Calculated properties

HfPtSi in F-43m, No. 216, +2.4% isotropic strain within the (001) plane
functional: PET-OMat-S (machine-learned potential)
energy relative to the unstrained cell: 16.49 meV/atom
mean in-plane stress, positive in tension: 5.520 GPa

InI in Cmcm, No. 63, at 1 gigapascals
functional: GGA-PBEsol
transverse speed of sound in a polycrystal: 1.467 km/s
elastic Debye temperature: 151.6 K